Computed values

With r2SCAN meta-GGA, we obtain for an O atom (bonded to 1 In and 2 Ga; 3.00 Å from the defect) at an O vacancy holding one H (charge +1; as H on metal; the missing O was bonded to 1 Ga and 3 Zn; nearest metals Zn at 1.8 Å, Zn at 1.9 Å, Zn at 2.6 Å, Ga at 3.0 Å and In at 3.4 Å) in amorphous InGaZnO₄ (remark: such values missed their lab check; a learned potential made the glass) an oxygen-17 quadrupolar coupling C_Q of 5.87 MHz and a ηQ of 0.75.